{"formula": "α-cristobalite SiO2(101) with 4.9 single silanols per nm²", "case": "band of the O-H stretch of hydrogen-bonded OH bonded to Si (the higher in wavenumber of 2 such; one mode per cell) at the reacting site after the step O-H* + HfCp(NMe2)3 → O-Hf(C5H5)(NMe2)2* + HNMe2, 1.6 nm² cell", "xc": "rev-vdW-DF2", "remark": "the product may have lower forms", "mean internuclear distance r of the bonds taking part in the stretch [Å]": 0.991}
{"formula": "reaction RuFCl(g) → RuF(g) + Cl(g)", "xc": "ωB97M-V//ωB97X-D3(BJ)", "remark": "not checked against measurements", "BDE(0 K) [eV]": 4.11}
{"formula": "ZnF2 adsorbed on Ru(0001)", "xc": "rev-vdW-DF2", "remark": "this method missed its lab check", "adsorbate binding energy (negative = attractive) [eV]": -1.83, "ΔE_f (vs. Zn(s), HF(g), H2(g)) [eV]": -1.41}
{"formula": "perovskite SrTiO3:Sn (3 Sn_Ti per 8 f.u.)", "case": "one SQS supercell relaxed to zero stress, P1 symmetry, pseudocubic a ≤ b ≤ c", "xc": "GGA-PBEsol", "remark": "not checked against measurements", "lattice constant a [Å]": 3.939, "unit cell parameter b [Å]": 3.940, "cell length c [Å]": 3.968, "V_cell/Z [Å3]": 61.59, "average cation–anion–cation bond angle between linked octahedra [degrees]": 165.0, "largest deviation of α, β or γ from 90° [degrees]": 0.2}
{"formula": "electron-induced heterolytic dissociation CoH(CO)2 → CoH(CO)⁻ + CO⁺ in the gas phase", "xc": "ωB97M-V//ωB97X-D3(BJ)", "remark": "not checked against measurements; unsure, as CCSD(T) disagrees; the double hybrid and the other functionals disagree; spin-contaminated", "reaction threshold energy from thermochemistry at 0 K [eV]": 13.99}
{"formula": "rhombohedral BaTiO3", "sg": "R3m", "case": "Cu on Ba's site", "xc": "r²SCAN", "closest copper–oxygen distance, charge state +1 [Å]": 1.86, "distance of the Cu atom from the lattice site, charge +1 [Å]": 1.47, "closest copper–oxygen distance, charge state 0 [Å]": 1.97, "distance of the Cu atom from the lattice site, charge 0 [Å]": 1.35, "closest copper–oxygen distance, charge state -1 [Å]": 2.07, "distance of the Cu atom from the lattice site, charge -1 [Å]": 0.94}
{"formula": "amorphous Ta2O5 with 4.7 OH per 100 Å² of surface", "case": "reaction [C5H7O2]* + Hf(NMe2)4 → NMe2* + [C5H7O2]Hf(NMe2)3* (Hf(NMe2)4 = tetrakis(dimethylamido)hafnium) at a full inhibitor layer of acetylacetone (enol) (bound by Hacac + OH* → C5H7O2* + H2O; 3.1 per nm²), supercell area of 1.27 nm²", "xc": "rev-vdW-DF2//r²SCAN+rVV10", "remark": "not checked against measurements; an unconfirmed saddle; one patch of a glass that a learned potential made; the slab has a lower form", "TS energy relative to separated reactants [eV]": 1.10, "transition-state energy relative to the adsorbed state [eV]": 1.85}
{"formula": "CH2CNCH2 on Al-terminated θ-CuAl2(001)", "xc": "RPBE//rev-vdW-DF2", "remark": "the same calculation in rev-vdW-DF2 missed its lab check; the surface itself rearranges", "ΔE_f (vs. CH4(g), NH3(g), H2(g)) [eV]": 3.96}
{"formula": "amorphous Al2O3 on amorphous InGaZn4O7", "case": "O atom (bonded to 1 H at 0.96 Å and 2 Al at 1.79 to 1.81 Å; bonded to the added H; 4.3 Å into the amorphous Al2O3 from the interface) at an O vacancy with added 2 H (charge +2; 1.4 Å into the amorphous Al2O3 from the interface) in a stack", "xc": "HSE06 ΔSCF", "remark": "atoms' shifts narrowly missed their lab check; one small model of the interface; includes a wider rearrangement of the stack; includes this model's interface dipole", "O 1s core-level shift with respect to the mean binding energy in the interior of a-InGaZn4O7 without the defect [eV]": 2.35}
{"formula": "the gas-phase dissociative electron attachment e⁻ + Pd(allyl) → Pd⁻ + allyl", "xc": "PBE0-D3(BJ)//ωB97X-D3(BJ)", "remark": "not checked against measurements", "reaction threshold energy from thermochemistry at 0 K [eV]": 1.11}
{"formula": "Mo(110) (clean surface)", "case": "reaction [C5H14NSi]* + Mo(MeCp)(CO)2(NO) → MeCp* + [C5H14NSi]Mo(CO)2(NO)* (Mo(MeCp)(CO)2(NO) = dicarbonyl(methylcyclopentadienyl)(nitrosyl)molybdenum) at a full inhibitor layer of (dimethylamino)trimethylsilane (bound by SiMe3(NMe2) → SiC5H14N* + ½ H2; 2.0 per nm²), supercell area of 1.54 nm²", "xc": "r²SCAN+rVV10", "remark": "not checked against measurements; from a constrained structure, not a true saddle", "TS energy relative to separated reactants [eV]": 1.75, "transition-state energy relative to the adsorbed state [eV]": 2.28}
{"formula": "gaseous InMe2(OMe)", "case": "name: methoxodimethylindium", "xc": "binary-encounter-Bethe (BEB) theory on Hartree-Fock orbitals with an ωB97M-V threshold", "remark": "not checked against measurements", "⟨σ_ion v⟩ for Maxwellian electrons at kT_e = 2 eV [m³/s]": 3.6e-16, "⟨σ_ion v⟩ for Maxwellian electrons at kT_e = 3 eV [m³/s]": 2.8e-15, "⟨σ_ion v⟩ for Maxwellian electrons at kT_e = 5 eV [m³/s]": 1.8e-14, "⟨σ_ion v⟩ for Maxwellian electrons at kT_e = 10 eV [m³/s]": 9.5e-14}
{"formula": "substitutional defect Cl_Se in an unsupported 1T-HfSe2 sheet one monolayer thick", "xc": "dielectric-dependent range-separated hybrid r²SCAN", "remark": "a shallow level, mostly set by the cell's size; depends on the cell's size; such values missed their lab check", "(0/+) defect level above the top of the valence band [eV]": 1.49, "(0/+) defect level below the bottom of the conduction band [eV]": 0.56, "absolute (+1/0) transition level (vacuum level = 0) [eV]": -5.00}
{"formula": "periclase (magnesium oxide)", "case": "P_i, at the global minimum of its migration energy profile", "xc": "HSE", "remark": "a rival form or path lies close; not checked against measurements", "relaxation volume in charge state +3 with the Fermi level at the valence band maximum [Å3]": 31.0, "relaxation volume in charge state +3 with the Fermi level at the conduction band minimum [Å3]": 62.0}
{"formula": "reaction Al(C2H5)3(g) + 1/3 [CuI]3(g) → Cu(s) + Al(C2H5)2I(g) + 1/2 C2H4(g) + 1/2 C2H6(g)", "xc": "ωB97M-V with measured sublimation enthalpies", "remark": "this method missed its lab check", "ΔH(298 K) of reaction [eV]": -0.74}
{"formula": "the gas-phase dissociative ionization e⁻ + HfF(OH)2 → Hf(OH)2⁺ + F + 2 e⁻", "xc": "CCSD(T)//ωB97X-D3(BJ)", "remark": "not checked against measurements", "reaction threshold energy from thermochemistry at 0 K [eV]": 13.29}